Formula	Symmetry	Method	Remark	Result
tetragonal AgK2NbO4	I-4	HSE06+BSE	-	binding energy of the lowest Q = 0 exciton 1.240 eV; photon energy of the first optically allowed exciton resonance 3.102 eV; real part of the complex refractive index at 589 nm with excitonic effects 1.864
hexagonal ordered Rb0.5Cs0.5ScS2	P-6m2	HSE06+BSE	-	binding energy of the lowest Q = 0 exciton 0.577 eV; photon energy of the first optically allowed exciton resonance 3.016 eV; real part of the complex refractive index at 589 nm with excitonic effects 2.634
tetragonal BeCN2	I-4m2	HSE06+BSE	-	binding energy of the lowest Q = 0 exciton 1.225 eV; real part of the complex refractive index at 589 nm with excitonic effects 2.033
Li2HOCl	P4mm	G0W0+BSE	-	binding energy of the lowest Q = 0 exciton 0.987 eV; photon energy of the first optically allowed exciton resonance 8.082 eV; real part of the complex refractive index at 589 nm with excitonic effects 1.679
rhombohedral AgNO3	R-3c	HSE06+BSE	-	binding energy of the lowest Q = 0 exciton 1.088 eV; photon energy of the first optically allowed exciton resonance 2.632 eV
triclinic BO3Sr	P1	HSE06+BSE	-	binding energy of the lowest Q = 0 exciton 3.567 eV
tetragonal AlH5Li2	P4/mmm	G0W0+BSE	-	binding energy of the lowest Q = 0 exciton 0.668 eV; real part of the complex refractive index at 589 nm with excitonic effects 1.905
tetragonal LaLuNb2O8	I-4	HSE06+BSE	doubtful	binding energy of the lowest Q = 0 exciton 0.879 eV; photon energy of the first optically allowed exciton resonance 5.047 eV; real part of the complex refractive index at 589 nm with excitonic effects 2.195